Calculations on tetragonal Nb2PtPd (P4/mmm) with DFT (r2SCAN) yield a phonon-limited resistivity at 300 K of 11.4 μΩ cm.
With DFT (PBEsol), we obtain for orthorhombic Sc2HfO (Cmmm) a phonon-limited resistivity at 300 K of 45.8 μΩ cm.
With DFT (PBEsol), we obtain for cubic TiAuZn2 (F-43m) (on the lattice of TiPdZn2) a phonon-limited resistivity at 300 K of 32.1 μΩ cm.
With DFT (PBEsol), we obtain for TaNbB4 (Pmmm) (1 + 1 superlattice) a phonon-limited resistivity at 300 K of 9.7 μΩ cm.
Calculations on rhombohedral HfW2C2 (R-3m) with DFT (r2SCAN) yield a phonon-limited resistivity at 300 K of 20.4 μΩ cm.
With DFT (r2SCAN), we obtain for orthorhombic CdZrZnSn (Pmmm) a phonon-limited resistivity at 300 K of 11.7 μΩ cm.
With DFT (r2SCAN), we obtain for hexagonal Mg3In (P63/mmc) (on the lattice of Ti3In) a phonon-limited resistivity at 300 K of 6.5 μΩ cm.
With DFT (r2SCAN), we obtain for SrPt4Ag (F-43m) (on the lattice of CaPt4Ag) a phonon-limited resistivity at 300 K of 23.1 μΩ cm.
With DFT (PBEsol), we obtain for rhombohedral ZnGeAs2 (R3m) (on the lattice of ZnSnAs2) (remark: doubtful) a phonon-limited resistivity at 300 K of 66.2 μΩ cm.
With DFT (PBEsol), we obtain for orthorhombic Pt2IrAg (Pmmm) a phonon-limited resistivity at 300 K of 20.0 μΩ cm.
Calculations on Zr2WV3 (R-3m) with DFT (r2SCAN) (remark: doubtful) yield a phonon-limited resistivity at 300 K of 90.0 μΩ cm.
Calculations on cubic WN (Pm-3m) (-1% biaxial strain in the (001) plane) with DFT (PBEsol) yield a phonon-limited resistivity at 300 K of 15.1 μΩ cm.